DFT results

A Zn atom (bonded to 4 O at 1.94 to 2.01 Å) in a-GaZnO (Ga:Zn = 1:5) (no defects, quench #3) was studied in r2SCAN (remark: such values missed their lab check; a learned potential made the glass), where its quadrupole coupling C_Q of ⁶⁷Zn equals -9.3 MHz and its field-gradient asymmetry η equals 0.47. A Zn atom (bonded to 3 O and 1 H; to 4 O without the defect; 1.75 Å from the defect) at interstitial H (charge -1; as H on metal; nearest metals Zn at 1.6 Å, Zn at 1.8 Å, Ga at 3.2 Å, Ga at 3.4 Å and Zn at 3.5 Å) in amorphous Ga-Zn oxide (Ga:Zn = 1:2) was studied in r2SCAN (remark: such values missed their lab check; a learned potential made the glass; usually not the lowest form at this charge; includes a lasting rearrangement of the glass), where its quadrupole coupling C_Q of ⁶⁷Zn equals 44.3 MHz and its field-gradient asymmetry η equals 0.53.